Calculated properties

## Sc3GaN4 in P2/m
r²SCAN results
theoretical least direct gap: 0.95 eV

## triclinic iridium(IV) selenide (IrSe2) in P-1, no spin
r²SCAN+rVV10 results
theoretical least direct gap: 0.37 eV

## orthorhombic Ba5Ti2Re2O13 in Cmcm
HSE results
theoretical least direct gap: 1.20 eV

## monoclinic Bi2SiS5 in P2_1/c
HSE06+D3 results
theoretical least direct gap: 2.90 eV
density: 5.01 g/cm³

## orthorhombic TeSeO4 in Ima2
HSE results
theoretical least direct gap: 4.31 eV
theoretical band gap with spin-orbit coupling: 4.04 eV

## orthorhombic dimanganese trioxide (Mn2O3) in Pnma
r²SCAN results
theoretical least direct gap: 0.26 eV
experiment: Mn2O3 (ζ, perovskite, P-1): band gap = 0.45 eV (direct)

## t-zirconium oxide
r²SCAN+rVV10 results
theoretical least direct gap: 4.70 eV
experiment: ZrO2 (tetragonal, P42/nmc): smallest direct gap = 5.87 eV (film, nanostructure, 5 nm layers in Al2O3 nanolaminate, Al2O3 absorption subtracted, optical transmission and reflection)

## Ba2Mn2O5 in Ama2
HSE results
theoretical least direct gap: 3.13 eV

## orthorhombic Ni14O13F2 in Immm
r²SCAN+U+rVV10 results
theoretical least direct gap: 3.39 eV

## monoclinic CuFeVO5 in C2/c
HSE results
theoretical least direct gap: 2.97 eV

## rhombohedral ScBe3AlC3 in R3m
HSE results
theoretical least direct gap: 2.54 eV

## CuGa3O6 in P-31m
r²SCAN results
theoretical least direct gap: 1.62 eV